DFT results

Crystal, Symmetry, System, Method, Result
LiHg2InTe4, "I-4, #82", -, r2SCAN+rVV10, ρ_calc 6.39 g/cm3; decomposition energy ΔE_d (compound minus competing phases) 5 meV atom⁻¹; energy of cohesion 2.40 eV atom⁻¹
ordered Nd2YMgO5Br0.25Cl0.75, "P1, #1", -, r2SCAN+rVV10, ρ_calc 5.93 g/cm3; decomposition energy ΔE_d (compound minus competing phases) 72 meV atom⁻¹
Ag7PdF4, "P-3m1, #164", -, r2SCAN meta-GGA, ρ_calc 8.87 g/cm3; decomposition energy ΔE_d (compound minus competing phases) 12 meV atom⁻¹; energy of cohesion 3.12 eV atom⁻¹; N(E_F) 0.12 per eV per atom
1T-hafnium ditelluride, -, nonmagnetic calculation, r2SCAN+rVV10, ρ_calc 7.78 g/cm3; energy of cohesion 4.88 eV atom⁻¹; N(E_F) 0.123 per eV per atom
BaAs2, "P21/c, #14", -, r2SCAN+rVV10, ρ_calc 5.32 g/cm3; decomposition energy ΔE_d (compound minus competing phases) 1 meV atom⁻¹; energy of cohesion 3.77 eV atom⁻¹
LaY2SbN, "Cmcm, #63", -, r2SCAN meta-GGA, ρ_calc 6.27 g/cm3; energy of cohesion 5.12 eV atom⁻¹; N(E_F) 0.414 per eV per atom
Ru2ZnSn, "P63/mmc, #194", -, r2SCAN+rVV10, ρ_calc 9.92 g/cm3; decomposition energy ΔE_d (compound minus competing phases) 193 meV atom⁻¹; energy of cohesion 4.58 eV atom⁻¹; N(E_F) 0.75 per eV per atom
ordered Ag2HgGeSe1.5S2.5, "P1, #1", nonmagnetic calculation, r2SCAN meta-GGA, ρ_calc 5.88 g/cm3; energy of cohesion 2.92 eV atom⁻¹
Ba3AlO3NH2, Fmm2, -, r2SCAN+rVV10, ρ_calc 5.42 g/cm3; decomposition energy ΔE_d (compound minus competing phases) -7 meV atom⁻¹; energy of cohesion 4.99 eV atom⁻¹
Li2BiTaO6, P2221, -, r2SCAN+rVV10, ρ_calc 7.14 g/cm3; energy of cohesion 5.23 eV atom⁻¹
La3GdW6O24, "P1, #1", -, r2SCAN meta-GGA, ρ_calc 6.77 g/cm3; decomposition energy ΔE_d (compound minus competing phases) 3 meV atom⁻¹; energy of cohesion 6.73 eV atom⁻¹
Ag2FeO4, Fd-3m, -, r2SCAN meta-GGA, ρ_calc 6.34 g/cm3; decomposition energy ΔE_d (compound minus competing phases) 88 meV atom⁻¹; energy of cohesion 3.74 eV atom⁻¹
ordered Cu2Se2.5S0.5, "Pmmn, #59", -, r2SCAN meta-GGA, ρ_calc 5.86 g/cm3; decomposition energy ΔE_d (compound minus competing phases) 71 meV atom⁻¹; energy of cohesion 3.23 eV atom⁻¹; N(E_F) 0.64 per eV per atom
LiGdHg6Cd4Te4Se8, "P1, #1", -, r2SCAN+rVV10, ρ_calc 6.67 g/cm3; decomposition energy ΔE_d (compound minus competing phases) 103 meV atom⁻¹; energy of cohesion 2.51 eV atom⁻¹
Na2SrGeSb2(PO4)6, C2/c, -, r2SCAN meta-GGA, ρ_calc 3.76 g/cm3; decomposition energy ΔE_d (compound minus competing phases) 6 meV atom⁻¹; energy of cohesion 5.08 eV atom⁻¹
RbY2AsTe2, "P-3m1, #164", -, r2SCAN+rVV10, ρ_calc 5.13 g/cm3; decomposition energy ΔE_d (compound minus competing phases) 35 meV atom⁻¹; energy of cohesion 4.61 eV atom⁻¹
AlZr3Si2Se2S, Pmmn, -, r2SCAN meta-GGA, ρ_calc 5.46 g/cm3; decomposition energy ΔE_d (compound minus competing phases) 42 meV atom⁻¹; energy of cohesion 5.41 eV atom⁻¹; N(E_F) 0.20 per eV per atom
delafossite silver aluminate, "R-3m, #166", -, r2SCAN+rVV10, ρ_calc 6.35 g/cm3; decomposition energy ΔE_d (compound minus competing phases) -59 meV atom⁻¹; energy of cohesion 5.38 eV atom⁻¹
AlSF, "P42/mmc, #131", -, r2SCAN meta-GGA, ρ_calc 3.07 g/cm3; decomposition energy ΔE_d (compound minus competing phases) 27 meV atom⁻¹; energy of cohesion 4.86 eV atom⁻¹
Na4MoO4Te, P-42m, -, r2SCAN+rVV10, ρ_calc 2.81 g/cm3; decomposition energy ΔE_d (compound minus competing phases) 119 meV atom⁻¹; energy of cohesion 4.24 eV atom⁻¹
Co2VGa, "Fm-3m, #225", -, r2SCAN meta-GGA, ρ_calc 8.47 g/cm3; decomposition energy ΔE_d (compound minus competing phases) -101 meV atom⁻¹; energy of cohesion 4.56 eV atom⁻¹; N(E_F) 0.28 per eV per atom
Mg2RhB6, "Pbam, #55", -, r2SCAN meta-GGA, ρ_calc 4.28 g/cm3; decomposition energy ΔE_d (compound minus competing phases) -20 meV atom⁻¹; energy of cohesion 5.41 eV atom⁻¹; N(E_F) 0.07 per eV per atom
Ba3VO5, "P4/ncc, #130", -, r2SCAN meta-GGA, ρ_calc 5.70 g/cm3; decomposition energy ΔE_d (compound minus competing phases) -9 meV atom⁻¹; energy of cohesion 5.72 eV atom⁻¹
Ca2LaMoO5N, "Cmc21, #36", -, r2SCAN meta-GGA, ρ_calc 4.44 g/cm3; decomposition energy ΔE_d (compound minus competing phases) 5 meV atom⁻¹; energy of cohesion 6.04 eV atom⁻¹
Mg3ZnSe4, Pmn21, -, r2SCAN+rVV10, ρ_calc 3.75 g/cm3; decomposition energy ΔE_d (compound minus competing phases) 25 meV atom⁻¹; energy of cohesion 3.53 eV atom⁻¹
Ra2TeO5, "Pnma, #62", -, DFT (PBEsol), ρ_calc 8.47 g/cm3; decomposition energy ΔE_d (compound minus competing phases) -17 meV atom⁻¹
Cs2CuAl4Si2, "I4/mmm, #139", -, r2SCAN+rVV10, ρ_calc 3.86 g/cm3; decomposition energy ΔE_d (compound minus competing phases) 14 meV atom⁻¹; energy of cohesion 3.51 eV atom⁻¹; N(E_F) 0.23 per eV per atom
ThRu2Si, "Cmcm, #63", -, r2SCAN+rVV10, ρ_calc 10.41 g/cm3; decomposition energy ΔE_d (compound minus competing phases) 14 meV atom⁻¹; energy of cohesion 6.84 eV atom⁻¹; N(E_F) 0.30 per eV per atom
hexagonal SrNiO3, P63/mmc, -, r2SCAN+rVV10, ρ_calc 5.52 g/cm3; decomposition energy ΔE_d (compound minus competing phases) 15 meV atom⁻¹; energy of cohesion 5.05 eV atom⁻¹
Ba2TaAs3, "Pnma, #62", -, r2SCAN+rVV10, ρ_calc 6.06 g/cm3; decomposition energy ΔE_d (compound minus competing phases) 17 meV atom⁻¹; energy of cohesion 4.75 eV atom⁻¹
MgSn2Sb2, "Cmc21, #36", -, r2SCAN+rVV10, ρ_calc 5.89 g/cm3; decomposition energy ΔE_d (compound minus competing phases) 140 meV atom⁻¹; energy of cohesion 2.90 eV atom⁻¹; N(E_F) 0.21 per eV per atom
dizirconium carbide, "R-3m, #166", -, r2SCAN+rVV10, ρ_calc 6.26 g/cm3; decomposition energy ΔE_d (compound minus competing phases) 24 meV atom⁻¹; energy of cohesion 7.29 eV atom⁻¹; N(E_F) 0.53 per eV per atom